Relaxed structures from a DFT study of Ru on Zn's site in MgZn3Se4 (P-43m)

They can include metastable forms and reference structures, such as a clean host or a free molecule. Learned potentials proposed many of the starting structures, and made any amorphous part.

A periodic cell (Mg6RuSe24Zn17, charge +1, net moment 5 μB), relaxed in HSE06:
48
Lattice="-5.7376 -5.7376 5.7376 -5.7376 5.7376 5.7376 -5.7376 0 -11.4751" pbc="T T T"
Se -10.013 -1.47 -7.195
Se -7.246 1.458 -7.195
Zn -8.553 -2.834 -5.779
Mg -5.708 0 -5.729
Zn -8.663 2.905 -5.696
Se -9.973 -4.275 -4.277
Se -7.19 -1.464 -4.277
Se -10.023 1.453 -4.268
Se -12.939 4.269 -4.266
Ru -11.479 -2.867 -2.865
Zn -8.558 0.032 -2.905
Zn -2.869 -0.019 -2.869
Zn -11.476 2.871 -2.869
Zn -5.74 2.867 -2.866
Se -7.186 -4.263 -1.469
Se -9.968 -1.463 -1.46
Se -4.268 -1.469 -1.461
Se -12.93 1.455 -1.47
Se -7.2 1.471 -1.462
Se -10.014 4.27 -1.472
Mg -11.48 0.008 0.017
Mg -5.739 -0.006 -0.007
Mg -0.032 0.001 -0.006
Zn -8.609 2.87 -0.003
Zn -8.554 -2.912 0.051
Se -10.007 -4.268 1.477
Se -12.941 -1.47 1.459
Se -7.196 -1.46 1.474
Se -10 1.463 1.461
Se -4.29 1.474 1.468
Se -7.21 4.268 1.461
Zn -2.915 -0.033 2.822
Zn -5.736 -2.87 2.866
Zn -14.3 -0.032 2.915
Zn -8.608 -0.003 2.868
Zn -11.447 2.869 2.866
Zn -5.767 2.868 2.87
Se -7.208 -4.268 4.261
Se -10.02 -1.459 4.264
Se -7.214 1.463 4.275
Se -4.291 4.274 4.277
Zn -8.661 -2.912 5.684
Mg -11.478 -0.006 5.746
Mg -5.737 0.008 5.722
Zn -8.605 2.87 5.739
Se -7.249 -1.464 7.198
Se -10.015 1.472 7.199
Zn -8.657 0.032 8.642
